Q: What does r2SCAN on HSE06 geometries give for B on N's site next to B on N's site in h-BN (P63/mmc) (at the measured lattice, charge -1, spin 1/2, about Cs symmetry, nucleus: B with 1 N at 1.38 Å and 2 B at 1.56 Å, 1.56 Å from the atom with the most spin)?
A: The CQ(¹¹B) is -3.47 MHz and the site spin magnetisation (Voronoi-cell integration) is 0.014 electrons.